First-principles data

Formula & Symmetry & Theory & Result \\
\hline
C12H22O6Zn & P-1 & r²SCAN+rVV10 & shortest H–O bond length 0.99 Å; shortest H–C bond length 1.08 Å; shortest C–O bond length 1.26 Å; shortest Zn–O bond length 2.03 Å \\
ZnCoP$_{2}$O$_{7}$ & P$\bar{1}$, triclinic & r²SCAN+U & shortest P–O bond length 1.49 Å; shortest Zn–O bond length 2.03 Å; shortest Co–O bond length 2.04 Å \\
SbSBr & Pnma, orthorhombic & r²SCAN+rVV10 & shortest Sb–S bond length 2.49 Å; shortest Sb–Br bond length 2.93 Å \\
CaBi$_{15}$Ti$_{12}$O$_{48}$ & P1, triclinic & r2SCAN & shortest Ti–O bond length 1.74 Å; shortest Bi–O bond length 2.19 Å; shortest Ca–O bond length 2.36 Å \\
C$_{19}$H$_{12}$F$_{5}$NO$_{2}$S & P$\bar{1}$, triclinic & r²SCAN+rVV10 & shortest H–N bond length 1.02 Å; shortest C–H bond length 1.08 Å; shortest C–F bond length 1.33 Å; closest C–C contact distance 1.38 Å; shortest O–S bond length 1.43 Å \\
C$_{15}$H$_{14}$O$_{5}$ & P2$_{1}$, monoclinic & r²SCAN+rVV10 & shortest C–H bond length 1.08 Å; shortest C–O bond length 1.21 Å; closest C–C contact distance 1.34 Å \\
Sc$_{8}$CAs$_{3}$Se$_{4}$ & R$\bar{3}$m, rhombohedral & r2SCAN & shortest Sc–C bond length 2.42 Å; shortest Sc–As bond length 2.65 Å; shortest Sc–Se bond length 2.74 Å \\
Li4Cd2Sn & R-3m & r2SCAN & closest Li–Li contact distance 2.82 Å; shortest Li–Cd bond length 2.85 Å; shortest Cd–Sn bond length 2.89 Å \\
BaMg$_{4}$Ge$_{2}$ & P4$_{2}$/mnm, tetragonal & r2SCAN & shortest Mg–Ge bond length 2.84 Å; shortest Ba–Ge bond length 3.48 Å \\
La$_{2}$Y$_{3}$Pt$_{2}$ & C2/m, monoclinic & r2SCAN & shortest Y–Pt bond length 2.85 Å; shortest La–Pt bond length 3.03 Å \\
Rb$_{2}$KReO$_{4}$ & I$\bar{4}$, tetragonal & r2SCAN & shortest Re–O bond length 1.82 Å; shortest K–O bond length 2.68 Å; shortest Rb–O bond length 2.82 Å \\
MgMoNi$_{6}$ & P4/mmm, tetragonal & r2SCAN & shortest Mo–Ni bond length 2.50 Å; closest Ni–Ni contact distance 2.50 Å; shortest Mg–Ni bond length 2.54 Å \\
La$_{5}$MgIr$_{3}$O$_{16}$ & P$\bar{1}$, triclinic & r2SCAN & shortest Ir–O bond length 1.90 Å; shortest Mg–O bond length 2.04 Å; shortest La–O bond length 2.39 Å \\
CaCuO2 & Cmcm & r²SCAN+U & shortest Cu–O bond length 1.91 Å; shortest Ca–O bond length 2.29 Å \\
Tm2Rh3Ge5 & C2/c & r2SCAN & shortest Rh–Ge bond length 2.36 Å; shortest Tm–Ge bond length 2.95 Å \\
chlorothiazide (C$_{7}$H$_{6}$O$_{4}$N$_{3}$S$_{2}$Cl) & P1, triclinic & r²SCAN+rVV10 & shortest H–N bond length 1.02 Å; shortest C–H bond length 1.08 Å; shortest C–N bond length 1.30 Å; closest C–C contact distance 1.38 Å; shortest O–S bond length 1.44 Å; shortest C–Cl bond length 1.72 Å \\